Within rev-vdW-DF2, C-doped Rh(100) (one substitutional C in the topmost layer) (C shifts off the site during geometry optimization) is found to have a vertical position of C above the clean surface's outermost atoms of 0.18 Å, an off-site relaxation distance of carbon of 2.05 Å, a distance from the carbon atom to its nearest rhodium neighbor of 1.93 Å, a net charge on carbon (Bader partitioning) of -0.45 e and a maximal displacement magnitude among host atoms of 0.19 Å.
Within rev-vdW-DF2, C in place of one Ta atom 0.8 Å below the Si-terminated TaSi2(10-12) surface (C relaxes off the site) (remark: metastable, as a structure with a displaced host atom lies over 1 eV lower) is found to have a vertical position of C above the clean surface's outermost atoms of -1.33 Å, an off-site relaxation distance of carbon of 1.48 Å, a distance from the carbon atom to its nearest silicon neighbor of 1.82 Å, a net charge on carbon (Bader partitioning) of -2.39 e and a maximal displacement magnitude among host atoms of 0.83 Å.
atomic C on the Si-terminated NiSi2(111) surface (2.0 C atoms/nm², most stable site) was studied in rev-vdW-DF2, where its vertical position of C above the clean surface's outermost atoms equals 0.90 Å, its distance from the carbon atom to its nearest silicon neighbor equals 1.96 Å, its distance from the carbon atom to its nearest nickel neighbor equals 2.05 Å and its net charge on carbon (Bader partitioning) equals -1.86 e.
C in place of one W atom 4.6 Å below the W(100) surface (C relaxes off the site) was studied in rev-vdW-DF2, where its vertical position of C above the clean surface's outermost atoms equals -3.15 Å, its off-site relaxation distance of carbon equals 1.49 Å, its distance from the carbon atom to its nearest tungsten neighbor equals 2.11 Å, its net charge on carbon (Bader partitioning) equals -1.38 e and its maximal displacement magnitude among host atoms equals 0.48 Å.
C substituting for one Si atom at a depth of 0.5 Å in Si/Ti-terminated C54-TiSi₂(131) (crystal axes a, b, c in order of increasing length) was studied in rev-vdW-DF2 (remark: a host atom moved far off its site), where its vertical position of C above the clean surface's outermost atoms equals -1.02 Å, its off-site relaxation distance of carbon equals 0.48 Å, its distance from the carbon atom to its nearest silicon neighbor equals 1.90 Å, its distance from the carbon atom to its nearest titanium neighbor equals 2.07 Å, its net charge on carbon (Bader partitioning) equals -1.79 e and its maximal displacement magnitude among host atoms equals 1.25 Å.
the transition-state structure for C diffusing into the Ru(101̄0) slab (1.4 × 10¹⁴ C atoms/cm², between the preferred adsorption site and the preferred site up to 2.15 Å below the surface) was studied in rev-vdW-DF2, where its vertical position of C above the clean surface's outermost atoms equals 0.13 Å, its distance from the carbon atom to its nearest ruthenium neighbor equals 1.84 Å and its net charge on carbon (Bader partitioning) equals -0.58 e.
C filling a single Rh vacancy 0.8 Å beneath the MnP-type RhSi(011) surface with Si termination (off-site relaxation of C, indices for a cell with b < a < c) was studied in rev-vdW-DF2, where its vertical position of C above the clean surface's outermost atoms equals 0.01 Å, its off-site relaxation distance of carbon equals 1.68 Å, its distance from the carbon atom to its nearest silicon neighbor equals 1.83 Å, its distance from the carbon atom to its nearest rhodium neighbor equals 1.98 Å, its net charge on carbon (Bader partitioning) equals -1.57 e and its maximal displacement magnitude among host atoms equals 0.29 Å.
Within rev-vdW-DF2, atomic C on the Ru/Si-terminated CsCl-type RuSi(110) surface (1.4 C/nm², most stable site) is found to have a vertical position of C above the clean surface's outermost atoms of 0.01 Å, a distance from the carbon atom to its nearest silicon neighbor of 1.82 Å, a distance from the carbon atom to its nearest ruthenium neighbor of 2.18 Å and a net charge on carbon (Bader partitioning) of -1.83 e.
the C_Ni defect 0.1 Å beneath the Ni/Si-terminated (010) surface of NiSi (off-site relaxation of C, indices for a cell with b < a < c) was studied in rev-vdW-DF2 (remark: a host atom moved far off its site), where its vertical position of C above the clean surface's outermost atoms equals 0.27 Å, its off-site relaxation distance of carbon equals 1.78 Å, its distance from the carbon atom to its nearest silicon neighbor equals 1.85 Å, its distance from the carbon atom to its nearest nickel neighbor equals 2.11 Å, its net charge on carbon (Bader partitioning) equals -2.17 e and its maximal displacement magnitude among host atoms equals 1.45 Å.
Within rev-vdW-DF2, C in place of one Si atom 1.5 Å below the Si-terminated CoSi2(111) surface (remark: a whole plane shifted sideways, so it may depend on the slab's size) is found to have a vertical position of C above the clean surface's outermost atoms of -1.44 Å, an off-site relaxation distance of carbon of 0.77 Å, a distance from the carbon atom to its nearest cobalt neighbor of 1.93 Å, a distance from the carbon atom to its nearest silicon neighbor of 2.13 Å, a net charge on carbon (Bader partitioning) of -1.14 e and a maximal displacement magnitude among host atoms of 0.91 Å.
the transition-state structure for C diffusing into the Ir(100) slab (1.7 × 10¹⁴ C atoms/cm², between the preferred adsorption site and the preferred site up to 2.15 Å below the surface) was studied in rev-vdW-DF2 (remark: the real surface reconstructs, unlike this one), where its vertical position of C above the clean surface's outermost atoms equals -0.68 Å, its distance from the carbon atom to its nearest iridium neighbor equals 1.86 Å and its net charge on carbon (Bader partitioning) equals -0.40 e.